r2SCANh run on InCuLa4O8 (C2/m) finished: theoretical VBM–CBM gap = 1.23 eV